DFT results

Compound; Symmetry; Theory; Remark; Energy at which direct absorption first reaches 1 per micrometre [eV]; Calculated absorption onset relative to the band gap [eV]; Energy at which direct absorption first reaches 10 per micrometre [eV]; α_dir(589 nm) [per μm]; Theoretical maximum power conversion efficiency of a 0.5 μm thick solar cell from direct absorption [%]
CoGaF5; C2/c; r²SCAN+U shifted to the HSE06 gap; -; 5.94; 0.84; 7.05; 0.00; 0.0
ThZr2F12; C2/m; r²SCAN shifted to the HSE06 gap; -; 8.39; 0.29; 8.69; 0.00; 0.0
Rb3InV2O8; P-3m1; r²SCAN shifted to the HSE06 gap; -; 5.21; 0.13; 5.33; 0.00; 0.0
NaAcMo2O8; I-4; r²SCAN shifted to the HSE06 gap; -; 5.26; 0.09; 5.52; 0.00; 0.0
Rb2Sc4O7; P-31m; r²SCAN shifted to the HSE06 gap; -; 6.27; 0.28; 6.52; 0.00; 0.0
Na4LiFeF8; Cmmm; r²SCAN+U shifted to the HSE06 gap; -; 6.05; 0.94; 6.12; 0.00; 0.0
RaMgPH; P3m1; r²SCAN shifted to the HSE06 gap; -; 3.01; 0.34; 3.16; 0.00; 3.9
Pb2MnCl6; P4_2/mnm; r²SCAN+U+rVV10 shifted to the HSE06 gap; -; 4.53; 0.18; 4.81; 0.00; 0.0
K4Sm3BiS8; R-3m; r²SCAN+rVV10 shifted to the HSE06 gap; 4f levels left out; 3.54; 0.41; 3.99; 0.00; 1.0
Eu2(CN2)Br2; C2/m; r²SCAN shifted to the HSE06 gap; -; 3.28; 0.20; 3.36; 0.00; 2.3
Cs4GeCl6; R-3c; r²SCAN+rVV10 shifted to the HSE06 gap; -; 4.79; 0.05; 5.01; 0.00; 0.0
C32H30CoN2O10; P-1; r²SCAN+rVV10 shifted to the HSE06 gap; -; 4.68; 0.62; 6.39; 0.00; 0.0
Cs2ScGaS4; Fddd; r²SCAN+rVV10 shifted to the HSE06 gap; -; 4.36; 0.48; 4.64; 0.00; 0.0
Na4Ni5(PO4)2(P2O7)2; P21/c; r²SCAN+U shifted to the HSE06 gap; -; 5.48; 0.29; 5.77; 0.00; 0.0
CaH2Cl6; C2/c; r²SCAN+rVV10 shifted to the HSE06 gap; -; 5.53; 0.85; 5.60; 0.00; 0.0
Ra2SeS; R-3m; r²SCAN+rVV10 shifted to the HSE06 gap; -; 3.19; 0.07; 3.62; 0.00; 2.8